Simulation summary

With r2SCAN meta-GGA, we obtain for an O atom (bonded to 1 Ga and 2 Zn; 3.81 Å from the defect) at an O vacancy (charge +2; the missing O was bonded to 1 Ga and 2 Zn; nearest metals Zn at 1.8 Å, Ga at 1.9 Å, Zn at 2.2 Å, Ga at 3.1 Å and Zn at 3.4 Å) in a-Ga-Zn-O (cation ratio Ga:Zn = 1:2) (remark: such values missed their lab check; a learned potential made the glass; includes a lasting rearrangement of the glass) a quadrupole coupling C_Q of ¹⁷O of 4.81 MHz and a field-gradient asymmetry η of 0.76. Calculations on an O atom (bonded to 1 In and 2 Ga at 1.86 to 2.05 Å) in a-In-Ga-O (cation ratio In:Ga = 1:1) (pristine, quenched model 5) with r2SCAN with semicore states (remark: such values missed their lab check; a learned potential made the glass) yield a quadrupole coupling C_Q of ¹⁷O of 4.10 MHz. With HSE06 on r2SCAN geometries, we obtain for an O atom (bonded to 1 In and 2 Ga; 3.09 Å from the defect) at interstitial H (charge -1; as a hydroxyl; nearest metals Ga at 2.4 Å, Ga at 2.5 Å, Ga at 2.8 Å, In at 2.9 Å and In at 3.2 Å) in a-In-Ga-O (cation ratio In:Ga = 1:2) (remark: such values missed their lab check; a learned potential made the glass; metals trap two of the electrons, and in HSE06 such forms are almost never as stable as charge +1; includes a lasting rearrangement of the glass) a quadrupole coupling C_Q of ¹⁷O of 5.49 MHz. Calculations on an O atom (bonded to 3 In and 1 Ga; 2.71 Å from the defect) at an O vacancy holding two H (charge 0; as two H on metals; the missing O was bonded to 3 In and 1 Ga; nearest metals Ga at 1.8 Å, In at 2.3 Å, In at 2.4 Å, In at 2.5 Å and In at 3.6 Å) in amorphous In-Ga-Zn oxide (In:Ga:Zn = 10:1:1) with LAK on r2SCAN geometries (remark: such values missed their lab check; a learned potential made the glass; includes a lasting rearrangement of the glass) yield a quadrupole coupling C_Q of ¹⁷O of -2.54 MHz. Calculations on an O atom (bonded to 1 Ga and 2 Zn; to 1 In, 1 Ga and 2 Zn without the defect; 2.99 Å from the defect) at an O vacancy holding one H (charge +1; as H on metal; the missing O was bonded to 3 In and 1 Zn; nearest metals In at 1.8 Å, Zn at 2.0 Å, In at 2.2 Å, Ga at 3.5 Å and Zn at 3.7 Å) in amorphous In-Ga-Zn-O (In:Ga:Zn = 2:1:2) with r2SCAN meta-GGA (remark: such values missed their lab check; a learned potential made the glass; includes a lasting rearrangement of the glass; the sign means little, as η is near 1) yield a quadrupole coupling C_Q of ¹⁷O of 2.25 MHz and a field-gradient asymmetry η of 1. Calculations on an O atom (bonded to 1 In, 1 Ga and 1 Zn; 3.07 Å from the defect) at an O vacancy (charge 0; the missing O was bonded to 2 In and 1 Ga; nearest metals In at 1.6 Å, Ga at 1.7 Å, In at 2.2 Å, In at 3.1 Å and Zn at 3.5 Å) in amorphous In-Ga-Zn-O (In:Ga:Zn = 3:1:1) with r2SCAN meta-GGA (remark: such values missed their lab check; a learned potential made the glass; the sign means little, as η is near 1) yield a quadrupole coupling C_Q of ¹⁷O of 4.15 MHz and a field-gradient asymmetry η of 0.95. With r2SCAN meta-GGA, we obtain for an O atom (bonded to 1 In and 2 Ga; 2.95 Å from the defect) at an O vacancy with one H 3.9 Å away (charge -1; as H on metal; the missing O was bonded to 1 In, 2 Ga and 1 Zn; the metals nearest to the vacant site are Zn at 1.5 Å, Ga at 1.8 Å, Ga at 2.1 Å, Zn at 2.6 Å and In at 3.6 Å) in amorphous In-Ga-Zn-O (In:Ga:Zn = 2:3:1) (remark: such values missed their lab check; a learned potential made the glass; metals trap two of the electrons, and in HSE06 such forms are almost never as stable as charge +1) a quadrupole coupling C_Q of ¹⁷O of 3.10 MHz and a field-gradient asymmetry η of 0.61. With r2SCAN with semicore states, we obtain for an O atom (bonded to 3 Ga at 1.85 to 1.95 Å) in amorphous In-Ga-Zn oxide (In:Ga:Zn = 1:4:1) (defect-free, quenched sample 7) (remark: such values missed their lab check; a learned potential made the glass) a quadrupole coupling C_Q of ¹⁷O of 6.69 MHz.